Calculated properties

According to r2SCAN+rVV10 with HSE06 band edges, tetragonal PbTiO₃(100) grown on GaAs(110) has a valence offset (film less substrate) of -1.40 eV and a conduction offset (film less substrate) of 0.155 eV.
At the r2SCAN+rVV10 with HSE06 band edges level, AgAlSe₂(101) grown on Ba₂ZnN₂(110) shows a valence offset (film less substrate) of -0.326 eV and a conduction offset (film less substrate) of 0.802 eV.
According to r2SCAN+rVV10 with HSE06 band edges, MgO(100) grown on LuNiSb(110) has a valence offset (film less substrate) of -4.11 eV and a conduction offset (film less substrate) of 2.23 eV.
At the r2SCAN+rVV10 with HSE06 band edges level, GeF₂(100) grown on NaMgF₃(010) shows a valence offset (film less substrate) of 2.96 eV and a conduction offset (film less substrate) of -1.51 eV.
According to r2SCAN+rVV10 with HSE06 band edges, OsSb₂(110) grown on cubic GaN(110) has a valence offset (film less substrate) of 1.09 eV and a conduction offset (film less substrate) of -1.03 eV.
At the r2SCAN+rVV10 with HSE06 band edges level, La₃TaO₇(001) grown on BeTe(100) shows a valence offset (film less substrate) of -3.24 eV and a conduction offset (film less substrate) of -0.700 eV.
According to r2SCAN+rVV10 with HSE06 band edges, P63mc AlN(10-10) on F-43m BP(100) has a valence offset (film less substrate) of -2.18 eV and a conduction offset (film less substrate) of 1.51 eV.
At the r2SCAN+rVV10 with HSE06 band edges level, trigonal GeO₂(10-10) grown on Al₄C₃(0001) shows a valence offset (film less substrate) of -3.52 eV and a conduction offset (film less substrate) of -0.227 eV.
At the r2SCAN+rVV10 with HSE06 band edges level, P-3m1 CaO2H2(0001) on P42/mnm TiO2(100) shows a valence offset (film less substrate) of 2.01 eV and a conduction offset (film less substrate) of 4.78 eV.
According to r2SCAN+rVV10 with HSE06 band edges, cubic GeTe(110) grown on AlF₃(10-14) has a valence offset (film less substrate) of 7.81 eV and a conduction offset (film less substrate) of -2.65 eV.
According to r2SCAN+rVV10 with HSE06 band edges, RbCl(110) grown on CuGaS₂(101), fit 2 has a valence offset (film less substrate) of -3.00 eV and a conduction offset (film less substrate) of 1.10 eV.
At the r2SCAN+rVV10 with HSE06 band edges level, K₂Pt(110) grown on CuInS₂(110) shows a valence offset (film less substrate) of -0.0750 eV and a conduction offset (film less substrate) of 0.562 eV.
According to r2SCAN+rVV10 with HSE06 band edges, P63/mmc Na3P(0001) on P4mm BaTiO3(100) has a valence offset (film less substrate) of 2.90 eV and a conduction offset (film less substrate) of 0.770 eV.
According to r2SCAN+rVV10 with HSE06 band edges, CaS(100) grown on Ge₃N₄(10-10), fit 2 has a valence offset (film less substrate) of 0.284 eV and a conduction offset (film less substrate) of -0.143 eV.
According to r2SCAN+rVV10 with HSE06 band edges, HgCdTe₂(100) [zincblende (110)] grown on Ge(110), fit 2 has a valence offset (film less substrate) of -0.692 eV and a conduction offset (film less substrate) of -0.930 eV.
According to r2SCAN+rVV10 with HSE06 band edges, B(10-11) grown on hexagonal BN(0001) has a valence offset (film less substrate) of 2.37 eV and a conduction offset (film less substrate) of -1.10 eV.
At the r2SCAN+rVV10 with HSE06 band edges level, Ag₂SO₄(001) grown on Ba₃V₂O₈(0001) shows a valence offset (film less substrate) of -0.629 eV and a conduction offset (film less substrate) of -2.81 eV.
According to r2SCAN+rVV10 with HSE06 band edges, hexagonal BN(0001) grown on CaCd₂As₂(0001) has a valence offset (film less substrate) of -3.40 eV and a conduction offset (film less substrate) of 1.21 eV.
At the r2SCAN+rVV10 with HSE06 band edges level, GdAlO₃(110) grown on BeSiN₂(010) (remark: 4f levels left out) shows a valence offset (film less substrate) of -1.95 eV and a conduction offset (film less substrate) of -1.62 eV.
At the r2SCAN+rVV10 with HSE06 band edges level, KNdTe₂(10-14) grown on Ba₃As₁₄(010) (remark: 4f levels left out) shows a valence offset (film less substrate) of 0.365 eV and a conduction offset (film less substrate) of 0.195 eV.
According to r2SCAN+rVV10 with HSE06 band edges, hexagonal CdSe(10-10) grown on BaAgP(10-10), fit 2 has a valence offset (film less substrate) of -1.68 eV and a conduction offset (film less substrate) of -0.957 eV.
At the r2SCAN+rVV10 with HSE06 band edges level, rhombohedral InSe(0001) grown on KO(111) shows a valence offset (film less substrate) of -0.358 eV and a conduction offset (film less substrate) of -3.47 eV.
According to r2SCAN+rVV10 with HSE06 band edges, Ia-3 La2O3(110) on Fm-3m NaBr(110) has a valence offset (film less substrate) of 1.01 eV and a conduction offset (film less substrate) of 0.584 eV.
At the r2SCAN+rVV10 with HSE06 band edges level, tetragonal BaTiO₃(110) grown on ScAlN₂(110) [wurtzite (10-10)] shows a valence offset (film less substrate) of -2.50 eV and a conduction offset (film less substrate) of -3.42 eV.